Simulation summary

## MoAl6Sr4O16 in I-4m2
r2SCAN meta-GGA results
density: 3.38 g/cm^3
signed distance to the hull of all other phases (positive above): 9 meV per atom
cohesive energy (E_coh): 6.15 eV/atom

## Hg4BeIn2Te8 in I-4m2
r2SCAN+rVV10 results
density: 6.96 g/cm^3
signed distance to the hull of all other phases (positive above): 16 meV per atom
cohesive energy (E_coh): 2.43 eV/atom

## BaNiO3-type ZrBaSe3
r2SCAN+rVV10 results
density: 5.45 g/cm^3
signed distance to the hull of all other phases (positive above): 76 meV per atom
cohesive energy (E_coh): 5.15 eV/atom
Fermi-level density of states: 0.04 per eV per atom

## Hf3Ba4O10 in I4/mmm
r2SCAN meta-GGA results
density: 7.86 g/cm^3
signed distance to the hull of all other phases (positive above): 0 meV per atom
cohesive energy (E_coh): 6.83 eV/atom

## GeTe in Pnma
r2SCAN+rVV10 results
density: 5.87 g/cm^3
signed distance to the hull of all other phases (positive above): 57 meV per atom
cohesive energy (E_coh): 3.29 eV/atom
experiment: GeTe (R3m): cohesive energy = 589 kJ/mol (heats of formation); GeTe (rhombohedral, R3m): density = 6.19 g/cm³

## Nb2Cr2O11 in R-3m
r2SCAN+U results
density: 3.50 g/cm^3
signed distance to the hull of all other phases (positive above): 3 meV per atom

## AlSiP in R3m
r2SCAN meta-GGA results
density: 2.32 g/cm^3
signed distance to the hull of all other phases (positive above): 61 meV per atom
cohesive energy (E_coh): 4.32 eV/atom

## HgAgDy in P63/mmc
r2SCAN meta-GGA results
density: 11.67 g/cm^3
signed distance to the hull of all other phases (positive above): 11 meV per atom
Fermi-level density of states: 0.53 per eV per atom

## Sc4C in P-3m1
r2SCAN meta-GGA results
density: 3.03 g/cm^3
signed distance to the hull of all other phases (positive above): 86 meV per atom
cohesive energy (E_coh): 5.01 eV/atom
Fermi-level density of states: 0.59 per eV per atom

## Pt2Ho5Te2 in Cmce
HSE06 hybrid DFT results
density: 10.50 g/cm^3
signed distance to the hull of all other phases (positive above): -7 meV per atom

## AsTeSe3 in P21/m
r2SCAN+rVV10 results
density: 5.38 g/cm^3
signed distance to the hull of all other phases (positive above): 128 meV per atom
cohesive energy (E_coh): 2.68 eV/atom
Fermi-level density of states: 0.28 per eV per atom

## L12 Ir3Sc
r2SCAN meta-GGA results
density: 17.16 g/cm^3
signed distance to the hull of all other phases (positive above): 6 meV per atom
cohesive energy (E_coh): 7.01 eV/atom
Fermi-level density of states: 1.07 per eV per atom

## parkerite-type Bi2Pd3Se2
r2SCAN+rVV10 results
density: 9.74 g/cm^3
signed distance to the hull of all other phases (positive above): 3 meV per atom
cohesive energy (E_coh): 3.76 eV/atom
Fermi-level density of states: 0.28 per eV per atom

## Sb2TeBr in R-3m
r2SCAN+rVV10 results
density: 5.54 g/cm^3
signed distance to the hull of all other phases (positive above): 29 meV per atom
cohesive energy (E_coh): 2.66 eV/atom

## Al3FeY2 in R-3m
r2SCAN meta-GGA results
density: 4.48 g/cm^3
signed distance to the hull of all other phases (positive above): 23 meV per atom
cohesive energy (E_coh): 4.38 eV/atom
Fermi-level density of states: 0.65 per eV per atom

## Cu3NaF7 in C2/c
r2SCAN+U results
density: 4.42 g/cm^3
signed distance to the hull of all other phases (positive above): 5 meV per atom